compound & symmetry & method & density-of-states mass of the electrons [mₑ] & electron mass in the lightest direction [mₑ] & electron mass in the heaviest direction [mₑ] & electrons' distance to the next band at their edge [eV] & density-of-states mass of the holes [mₑ] & hole mass in the lightest direction [mₑ] \\
\hline
Mg2GaSbO6 & R3 & r2SCAN & 0.36 & 0.34 & 0.38 & 4.51 & 9.43 & 3.02 \\